{"compound": "the gas-phase reaction PCl2(NHMe) → PCl2 + NHMe", "method": "a collision-limit estimate on ωB97M-V//PBE0-D3(BJ)", "remark": "not checked against measurements", "maximum possible log10 k∞ at 200 °C, k∞ in s⁻¹": -17.2, "maximum possible log10 k∞ at 300 °C, k∞ in s⁻¹": -10.9, "maximum possible log10 k∞ at 400 °C, k∞ in s⁻¹": -6.5}
{"compound": "gas-phase reaction V(NEtMe)4 → V(NEtMe)3 + NEtMe", "method": "a collision-limit estimate on ωB97M(2)//PBE0-D3(BJ)", "remark": "not checked against measurements", "maximum possible log10 k∞ at 200 °C, k∞ in s⁻¹": -13.2, "maximum possible log10 k∞ at 300 °C, k∞ in s⁻¹": -7.3, "maximum possible log10 k∞ at 400 °C, k∞ in s⁻¹": -3.2}
{"compound": "gas-phase reaction [GaCl2(OiPr)]2 → 2 GaCl2(OiPr)", "method": "a collision-limit estimate on ωB97M(2)//PBE0-D3(BJ)", "remark": "not checked against measurements", "maximum possible log10 k∞ at 200 °C, k∞ in s⁻¹": -5.1, "maximum possible log10 k∞ at 300 °C, k∞ in s⁻¹": -0.5, "maximum possible log10 k∞ at 400 °C, k∞ in s⁻¹": 2.7}
{"compound": "gas-phase reaction AlH2Br → AlH2 + Br", "method": "a collision-limit estimate on ωB97M-V//PBE0-D3(BJ)", "remark": "not checked against measurements", "maximum possible log10 k∞ at 200 °C, k∞ in s⁻¹": -31.3, "maximum possible log10 k∞ at 300 °C, k∞ in s⁻¹": -23.0, "maximum possible log10 k∞ at 400 °C, k∞ in s⁻¹": -17.2}